First-principles data

crystal; space group; method; calculated direct band gap [eV]
Mg3PCl3; Pm-3m; TPSSh; 3.227